DFT results

| crystal | space group | case | functional | remark | result |
|---|---|---|---|---|---|
| the aqueous conversion of [Fe(HP2O7)(OH)(H2O)3]⁻ (octahedral, sextet, ligand bound by 2 phosphoryl O, protonated at phosphoryl O) to [Fe(H2P2O7)(OH)2(H2O)2]⁻ (octahedral, sextet, ligand bound by 2 phosphoryl O, protonated at phosphoryl O ×2) | - | balanced by liquid water; ligand, in any protonation state: pyrophosphate | r²SCAN-D4/SMD//B3LYP-D4 with no outer waters | not checked against measurements | standard Gibbs energy change at 25 °C 3.4 kJ/mol |
| Langmuir–Hinshelwood step H2* + Cl* → HCl* + H* on Si-terminated tetragonal MoSi2(112) | - | - | rev-vdW-DF2 | this method missed its lab check | activation barrier from the separately adsorbed reactants 1.17 eV |
| 4H-SiC | - | substitutional nickel on the silicon site, 4H polytype, charge -2, spin 1, on the hexagonal site of Si, about C3v symmetry, nucleus: Ni with 4 C at 2.01 to 2.03 Å, part of the defect and with the most spin | hybrid DFT (HSE06) | transition-metal guests' couplings missed their lab check; much of the isotropic part may be the PAW potential's error; the orbital term is left out, and may be large | principal ⁶¹Ni hyperfine value (smallest in size) 17.5 MHz; principal ⁶¹Ni hyperfine value (middle in size) 17.5 MHz; principal ⁶¹Ni hyperfine value (largest in size) 71.4 MHz; core-polarization part of the isotropic ⁶¹Ni hyperfine coupling 69.4 MHz |
| gas-phase reaction AlMe2(OMe) → AlHMe2 + HCHO | - | - | transition-state theory on r²SCAN-D4//PBE0-D3(BJ) | not checked against measurements; the saddle lies below the separated products | log10 of the high-pressure rate constant in s⁻¹ (200 °C) -8.3; log10 of the high-pressure rate constant in s⁻¹ (300 °C) -4.1; log10 of the high-pressure rate constant in s⁻¹ (400 °C) -1.5 |
| gas-phase dissociation TaO(OMe)2⁻ → Ta(OMe)2⁻ + O | - | - | ωB97M-V//ωB97X-D3(BJ) | not checked against measurements; a ground state's spin is unsure | dissociation energy at 0 K 8.26 eV |
| TiN | Fm-3m | suspended (100)-oriented film, 1.48 nm in thickness,, 7 monolayers | RPBE on rescaled r²SCAN geometries | not checked against measurements | excess energy over the bulk crystal (0 K) 0.085 eV/atom; excess energy per nominal surface area (0 K) 1.05 J/m² |
| gas-phase dissociative ionization e⁻ + LaCl2(NMe2) → LaCl(NMe2)⁺ + Cl + 2 e⁻ | - | - | B2GP-PLYP-D3(BJ)//ωB97X-D3(BJ) | not checked against measurements | thermochemical threshold energy at 0 K 10.51 eV |
| anatase TiO2 | I4_1/amd | substitutional copper on the titanium site, minimum-energy configuration at every charge state | hybrid DFT (HSE06) | an unsure charge correction; the supercell may bias an open shell's anisotropy; not checked against measurements | change in formation energy at a hydrostatic volume change of +1.5% (charge -1, Fermi level at the valence band top) 9 meV; change in formation energy at +2% biaxial strain in the (001) plane (charge -1, Fermi level at the valence band top) -126 meV; change in formation energy at +1% strain under uniaxial stress along [100] (charge -1, Fermi level at the valence band top) -24 meV |
| Si in place of Hf at the 180° domain wall on (010) in polar orthorhombic (Pca21) HfO2 | - | with the tetragonal pattern kept and the polar layers in register, charge 0, defect at (0, 0, 0) of the non-polar parent's cell, one defect per 53 Å² of wall | LDA on r²SCAN+rVV10 geometries | not checked against measurements; the wall slides freely from some places; the wall is held partway through a step, so it depends on the defects' spacing | binding energy to the wall (positive if they attract) 0.857 eV |
| otherwise clean Si0.5Ge0.5(001)-2×1, strained to the lattice of Si (−2.0%) | - | reaction SiH3* → SiH2* + H* (decomposition of an adsorbed fragment; the group's H moves to a surface Si atom that is three or more bonds from its site, and its Si atom bonds to a surface Ge atom that is two bonds from its site) at the two atoms of one dimer (Si-SiH3 and Si-H), 2.36 nm² cell | r²SCAN+rVV10 | not checked against measurements; one random arrangement of the alloy; the reference surface relaxed to a lower form | reaction energy (to the product, at the best site found) -0.63 eV |
| wurtzite AlN alloyed with La at 16.7% of the cation sites | - | (0001) film, ε_xx = ε_yy = +3%, single SQS cell (Al40La8N48), single ferroelectric domain | DFT-PBEsol | not checked against measurements | elastic constant C11 236 GPa; elastic constant C12 96 GPa; elastic constant C13 97 GPa; elastic constant C33 237 GPa; elastic constant C44 82 GPa |
| amorphous HfO2 surface with an OH density of 6.7 nm⁻² | - | reaction Hf(NMe2)4 → HfC8H24N4(H)* (in which the surface's O-H bond parts, with what it took from the surface in brackets; Hf(NMe2)4 = tetrakis(dimethylamido)hafnium) at a full inhibitor layer of chlorotrimethylsilane (bound by SiMe3Cl + H* → SiC3H9* + HCl; 2.5 per nm²), less one molecule per cell,, slab cell with a surface area of 1.19 nm² | r²SCAN+rVV10 | one patch of a glass that a learned potential made | reacting N-H distance at the transition state 1.33 Å; reacting O-H distance at the transition state 1.20 Å |
| In-doped layered hexagonal GaN (33.3% of cation sites, layers held flat) | - | Ga32In16N48 SQS supercell, one configuration, coherent with wurtzite (0001) at 0% biaxial strain | DFT-PBEsol | not checked against measurements | lattice constant a 3.299 Å; lattice constant c 5.301 Å |
| OH-terminated amorphous Al2O3 (7.2 OH nm⁻²) | - | Si atom (in CH3Cl2Si; bonded to C and 2 Cl, and to O of the surface) of reacted SiMeCl3 (split into CH3Cl2Si (on O) and Cl (with no bond to the surface)), surface coverage 0.90 nm⁻² | r²SCAN+rVV10 | one small patch, and a learned potential made the glass; the surface is metastable, as it has a lower form; other products may be lower | bond length Si-C 1.84 Å; shortest bond length Si-Cl 2.05 Å; longest bond length Si-Cl 2.07 Å; bond length Si-O (to the surface) 1.61 Å; height above the adsorbate-free surface's top heavy atom 1.0 Å |
| non-crystalline Ga2O3 | - | one H2 molecule, at the bottleneck of one simulation cell, within a ring of 4 Ga and 4 O, centered 1.56 Å from the nearest atom of the unperturbed glass, shortest contact H···O 1.94 Å | r²SCAN on r²SCAN+rVV10 geometries | not checked against measurements; a learned potential made the glass; for the intact gas, which may also react with the glass | barrier to permeation (highest point of the easiest path through the glass, relative to the free gas) 1.97 eV; barrier to diffusion (highest point of the easiest path through the glass, relative to the lowest site) 1.81 eV |
| process e⁻ + Mn(OAc)2 → Mn(OAc)⁻ + OAc (DEA, gas phase) | - | - | ωB97M-V//ωB97X-D3(BJ) | not checked against measurements | thermochemical threshold energy at 0 K 4.07 eV |